the gas-phase formation of MoClI3 and HCl from MoCl2I2 and HI by protonolysis was studied in ωB97X-D3(BJ), where its Mo-I distance (new bond in the first product) equals 2.53 Å, its Mo-I Mayer bond order (new bond in the first product) equals 1.27, its Hirshfeld charge on the Mo in the first product equals 0.41 e, its H-Cl distance (new bond in the second product) equals 1.28 Å and its H-Cl Mayer bond order (new bond in the second product) equals 0.99.